PET-OMat-S (machine-learned potential) gives VGeSi [Fdd2, #43] (-0.75% uniaxial deformation along [100]) a strain energy E_s of 0.603 meV per atom and a uniaxial stress (+ tensile, − compressive) of -1.883 GPa.

MACE-MPA-0 (machine-learned potential) gives an ultrathin sheet of Mo3S4Te2 (uniaxial strain ε_xx = +0.8%, x ∥ shortest lattice vector) a strain energy E_s of 0.629 meV per atom and a uniaxial stress (tension positive) of 0.798 N/m.

GGA-PBE gives ringwoodite (Mg2SiO4) (shear strain of +3.6% between the [001] and [110] directions) a strain energy E_s of 4.923 meV per atom and a tangential stress of 4.507 GPa.

PET-OMAD-S (machine-learned potential) predicts that In2PAs [P-4m2, #115] ((001) plane strained biaxially by +1.5%) has a strain energy E_s of 2.820 meV per atom and a direction-averaged in-plane stress σ_ip (positive for tension) of 1.100 GPa.